1. InSiS3 (#148): hybrid DFT (HSE06) volume 24 Å³/atom